Simulation summary

r2SCAN meta-GGA gives Ba$_{2}$LaTaO$_{6}$ (R$\bar{3}$, no. 148) (+2.4% uniaxial strain along [1-100], other dimensions held) (remark: doubtful: a reported test of magnetic order or of stability may not show what is said of it) an energy difference ΔE with respect to the unstrained lattice of 5.488 meV/atom.